Simulation summary

clean p(2×2)-reconstructed Si(100) surface with asymmetric dimers, band of the antisymmetric N-C stretch of CH3 bonded to N (mixed with the skeletal bend at Si bonded to N and three Si; rock of CH3 bonded to N; one mode per cell) at the reacting site after the step SiMe3(NMe2) → SiMe3* + NMe2*, 1.2 nm² supercell | PBEsol (remark: the product may have lower forms) | harmonic wavenumber: 1193 cm-1